| Formula | Case | Functional | Remark | Result |
|---|---|---|---|---|
| amorphous Si₂N₂O with NH₂, OH and NH surface densities of 1.7, 3.4 and 3.4 nm⁻², respectively | etch step (*O)SiF3 + HF(g) + HF(g) → *OH + HF(g) + SiF4(g) (HF breaking the last Si-O back bond, with a second HF as the proton's relay; once the site has reacted with 2 HF; the site also has a dative bond to *NH2), at the Si that starts bonded to F at 1.64, F at 1.64, F at 1.67, N at 1.75 and O at 1.77 Å, whose 1.77 Å bond breaks, 1.18 nm² cell | r2SCAN+rVV10 | a proton is already shared or passed in the adsorbed state; one patch of a glass that a learned potential made; one site of one small amorphous model; other bonds change too; the reference surface relaxed to a lower form; the surface is metastable, as it has a lower form | zero-point contribution to the pre-reaction co-adsorption energy of the two molecules 0.18 eV |
| hydroxylated α-cristobalite SiO₂(101) surface with a single-silanol density of 4.9 OH/nm² | etch step (*O)SiF3 + HF(g) + NH3(g) → *OH + NH3(g) + SiF4(g) (HF breaking the last Si-O back bond, with NH3 as the proton's relay; once the site has reacted with 2 HF), 1.63 nm² cell | r2SCAN+rVV10 | a proton is already shared or passed in the adsorbed state | zero-point energy correction to the co-adsorption energy of the reactant pair before reaction 0.28 eV |